Simulation summary

Compound	Space group	Case	Method	Remark	Result
VRhGa2	P4/mmm	-	r2SCAN meta-GGA	-	V/N 14.0 Å³ per atom
ZrFe5Ge	P4/nmm	-	r2SCAN meta-GGA	-	formation energy per atom -0.23 eV per atom
tetragonal FeNdTe3	P4/nmm, no. 129	-	r2SCAN+rVV10	4f moments left out	maximum local magnetic moment 3.16 Bohr magnetons; μ_0M_s 0.00 T; abs((N_↑ − N_↓)/(N_↑ + N_↓)) at EF 0.00 %; energy by which FM order is favored over the best competing order -266 meV per magnetic atom
SmCu3Fe4O12	Im-3	(100) surface	r2SCAN+U	4f levels left out	ionization potential 5.67 eV